compound	symmetry	functional	remark	result
K5LiAs2	R-3m	DFT (r2SCAN)	-	C44 2.64 GPa; VRH Poisson's ratio 0.321; polycrystalline P-wave velocity 3.337 km s⁻¹; aggregate shear-wave velocity V_S 1.712 km s⁻¹; Debye characteristic temperature from elastic data 179.3 K
Cd3Mg2Se3Te2	R3m	PET-MAD-S 1.6 (machine-learned potential)	-	C44 13.90 GPa; VRH Poisson's ratio 0.336; polycrystalline P-wave velocity 3.635 km s⁻¹; aggregate shear-wave velocity V_S 1.808 km s⁻¹; Debye characteristic temperature from elastic data 193.6 K
Al4Co5W	P4/mmm	PET-OMat-S (machine-learned potential)	-	C44 151.8 GPa; VRH Poisson's ratio 0.257; polycrystalline P-wave velocity 6.465 km s⁻¹; aggregate shear-wave velocity V_S 3.697 km s⁻¹; Debye characteristic temperature from elastic data 535.9 K
Ni4CoFe	P3m1	PET-OMat-S (machine-learned potential)	-	C44 59.02 GPa; VRH Poisson's ratio 0.313
Ni3CoNb2	P6_3/mmc	SevenNet-l3i5 (machine-learned potential)	-	C44 54.88 GPa; VRH Poisson's ratio 0.368; polycrystalline P-wave velocity 6.019 km s⁻¹; aggregate shear-wave velocity V_S 2.747 km s⁻¹; Debye characteristic temperature from elastic data 392.9 K
Al2Cu2Pt3	R3m	EAM (force field)	doubtful: it relaxed to a cell whose proportions differ from the given one's by over 8%	C44 38.40 GPa; VRH Poisson's ratio 0.363
Ga3NiRh2Zr3	P-62m	PET-OMat-S (machine-learned potential)	-	C44 80.35 GPa; VRH Poisson's ratio 0.325; polycrystalline P-wave velocity 5.110 km s⁻¹; aggregate shear-wave velocity V_S 2.605 km s⁻¹; Debye characteristic temperature from elastic data 339.6 K
CoRuSc4	I422	MACE-MPA-0 (machine-learned potential)	-	C44 15.63 GPa; VRH Poisson's ratio 0.347; polycrystalline P-wave velocity 4.783 km s⁻¹; aggregate shear-wave velocity V_S 2.313 km s⁻¹; Debye characteristic temperature from elastic data 290.4 K
Ag2Mg4Ca	P4_2/mnm	PET-OMAD-S (machine-learned potential)	-	C44 26.24 GPa; VRH Poisson's ratio 0.316; polycrystalline P-wave velocity 4.283 km s⁻¹; aggregate shear-wave velocity V_S 2.223 km s⁻¹; Debye characteristic temperature from elastic data 262.9 K
GaIn5Se3S3	P3m1	MACE-MPA-0+D3(BJ) (machine-learned potential)	-	C44 10.72 GPa; VRH Poisson's ratio 0.248
Al2CuNiCo	P3m1	EAM (force field)	-	C44 21.36 GPa; VRH Poisson's ratio 0.405; polycrystalline P-wave velocity 5.014 km s⁻¹; aggregate shear-wave velocity V_S 2.002 km s⁻¹; Debye characteristic temperature from elastic data 274.4 K
Cu3Au2	R-3m	PET-MAD-S 1.6 (machine-learned potential)	-	C44 23.02 GPa; VRH Poisson's ratio 0.368; polycrystalline P-wave velocity 3.534 km s⁻¹; aggregate shear-wave velocity V_S 1.613 km s⁻¹; Debye characteristic temperature from elastic data 220.3 K
WTi2Si2	P4/mbm	PET-MAD-S 1.6 (machine-learned potential)	-	C44 120.2 GPa; VRH Poisson's ratio 0.222; polycrystalline P-wave velocity 6.558 km s⁻¹; aggregate shear-wave velocity V_S 3.922 km s⁻¹; Debye characteristic temperature from elastic data 528.5 K
NiFe3Mn	R3m	PET-OMat-S (machine-learned potential)	-	C44 78.07 GPa; VRH Poisson's ratio 0.188; polycrystalline P-wave velocity 5.058 km s⁻¹; aggregate shear-wave velocity V_S 3.136 km s⁻¹; Debye characteristic temperature from elastic data 468.4 K
Y2Pt3Cu	P63/mmc	SevenNet-l3i5 (machine-learned potential)	-	C44 24.48 GPa; VRH Poisson's ratio 0.374; polycrystalline P-wave velocity 3.900 km s⁻¹; aggregate shear-wave velocity V_S 1.747 km s⁻¹; Debye characteristic temperature from elastic data 221.6 K
Al2YLa	P4/mmm	PET-MAD-S 1.6 (machine-learned potential)	-	C44 47.08 GPa; VRH Poisson's ratio 0.293; polycrystalline P-wave velocity 4.334 km s⁻¹; aggregate shear-wave velocity V_S 2.345 km s⁻¹; Debye characteristic temperature from elastic data 264.5 K